1. CoCp(CO)2 adsorbed on bare Ir(111), molecular adsorption, coverage 0.98 nm⁻²: r2SCAN+rVV10 (remark: partly dissociated, with a bond stretched by over 18%; at best metastable, as a reacted form is lower in r2SCAN+rVV10) shortest bond length between an Co atom of the adsorbate and an Ir atom of the surface 2.50 Å, shortest bond length between an C atom of the adsorbate and an Ir atom of the surface 1.91 Å, shortest bond length between an O atom of the adsorbate and an Ir atom of the surface 2.19 Å, largest Co-C bond length change upon adsorption 0.316 Å, largest C-O bond length change upon adsorption 0.115 Å, maximum adsorption-induced C–C bond length change 0.020 Å